[MACE-MPA-0 (machine-learned potential)] zirconium titanium nitride (Zr3Ti4N7) (space group R-3m, rhombohedral): formation energy from the elements = -1.72 eV per atom
[GGA-PBEsol] Co4 Ge2 La1 Sc3 Si2 (space group I4mm, tetragonal): formation energy from the elements = -0.72 eV per atom
[PET-OMat-S (machine-learned potential)] intermetallic Ti2WCu4Al (space group P21/m, monoclinic): formation energy from the elements = -0.04 eV per atom
[PET-OMat-S (machine-learned potential)] Cs2K4IBr5 (space group Cmmm): formation energy from the elements = -1.80 eV per atom
[optB86b-vdW] Hf6GaSb2 (space group P-62m) (remark: doubtful: it includes the strain energy of another functional's geometry): formation energy from the elements = -0.50 eV per atom
[r²SCAN] BaSr4Ca (space group Amm2): formation energy from the elements = 0.02 eV per atom
[PET-OMat-S+D3(BJ) (machine-learned potential)] zirconium tin sulfide (ZrSnS4) (space group C2/c, monoclinic): formation energy from the elements = -1.05 eV per atom
[r²SCAN] intermetallic AgSn4 (space group Ccce, orthorhombic): formation energy from the elements = 0.15 eV per atom
[r²SCAN] indium gallium antimonide (InGa2Sb3) (space group C2221, orthorhombic) (remark: doubtful: it includes the strain energy of another functional's geometry): formation energy from the elements = 0.04 eV per atom
[r²SCAN] calcium cadmium copper oxide (Ca4CdCu3O8) (space group I4/mmm, tetragonal): formation energy from the elements = -1.99 eV per atom
[GGA-PBEsol] Sb4 Sc5 Se1 (space group I4/m, tetragonal): formation energy from the elements = -1.12 eV per atom
[HSE] tungsten molybdenum chromium carbide (W2MoCrC4) (space group P-62m, hexagonal) (remark: doubtful: it includes the strain energy of another functional's geometry): formation energy from the elements = 0.17 eV per atom
[GGA-PBEsol] BaPbHfNbO6 (space group F-43m): formation energy from the elements = -2.79 eV per atom
[mBEEF] magnesium scandium sulfide (MgScS2) (space group R-3m, rhombohedral) (remark: doubtful: it includes the strain energy of another functional's geometry): formation energy from the elements = -1.71 eV per atom
[BEEF-vdW] CuAuSn8 (space group C222) (remark: doubtful: it includes the strain energy of another functional's geometry): formation energy from the elements = 0.03 eV per atom
[MS-PBEl] As2 In6 N1 P2 Sb1 (space group Cm, monoclinic) (remark: doubtful: it includes the strain energy of another functional's geometry): formation energy from the elements = -0.02 eV per atom